Calculations on S_Br (4-fold site) in Li₃Cs₂Br₅ (C2/m, monoclinic) (site fraction 1/15) with GGA-PBEsol yield a substitution energy E_sub of 2.79 eV.
With r²SCAN, we obtain for the (101) surface of VPt (P4/mmm) (11.0 Å film) an avg. NN distance r_NN of 2.615 Å, a distance between the top and bottom atomic planes of the slab of 8.789 Å and a shortest interatomic distance of 2.580 Å.
Calculations on the (10-10) surface of BeZn2STe2 (P63mc) (10.4 Å film) with SOGGA yield a γ_surf of 0.28 J m-2.
Calculations on Sb_Ge in IrTiGe (P6̄2c, hexagonal) (site fraction 1/12) with SCAN+rVV10 yield an average DOS within approximately ±0.4 eV of the Fermi level of 0.368 states/eV per atom.
With GGA-PBEsol, we obtain for Bi₂Ca₄Sb (I4̄2d, tetragonal) an average DOS within approximately ±0.4 eV of the Fermi level of 0.586 states/eV per atom.
Calculations on V_Zn⁰ (site 1 of 2) in Zn₃AuSr₂ (Fmmm, orthorhombic) (36-site supercell) with r²SCAN yield an average outward displacement of the defect's nearest neighbors of 0.104 Å and a max. displacement of host atoms of 0.131 Å.
Calculations on Hᵢ⁰ in tristrontium dibismuthide (Sr₃Bi₂) (R3̄c, rhombohedral) (30-atom cell, Bi-rich growth conditions) with MACE-MPA-0 (machine-learned potential) yield a formation energy E_f of 0.01 eV.
With r²SCAN+rVV10, we obtain for the (100) surface of WFe2Ni (I-4m2) (3.6 Å film) (remark: doubtful: it includes the strain energy of another functional's geometry) a γ_surf of 3.06 J m-2.
With OFR2, we obtain for CrFrSe₂ (R3̄m, rhombohedral) a m_e* of 0.36 m0.
With GGA-PBEsol, we obtain for Sn₂FeSrBa₂O₉ (P3m1, trigonal) an average DOS within approximately ±0.4 eV of the Fermi level of 0.201 states/eV per atom, a DOS spin polarization near E_F of -9.77 % and a maximum site-projected spin moment of 3.170 μ_B.
With SevenNet-l3i5 (machine-learned potential), we obtain for a Zn₃MgO₄(100) slab (Cmcm, orthorhombic) (t_film = 7.8 Å) a γ_surf of 2.43 J m-2.
Calculations on Rb₃CsSe₁₂ (P1, triclinic) with PET-OMat-S (machine-learned potential) yield a modulus of rigidity (Hill average) of 3.93 GPa, an isotropic Young's modulus in the Voigt–Reuss–Hill (VRH) scheme of 10.09 GPa, a Γ-point frequency of the computational cell's topmost phonon branch of 251.9 cm^-1, a ΔH_mix relative to CsSe₃ (P1̄) and RbSe₃ (P1̄) of 2.264 meV atom⁻¹, a Poisson's ratio from the Hill-averaged bulk and shear moduli of 0.284 and a polycrystalline longitudinal elastic wave velocity v_l of 1.850 km/s.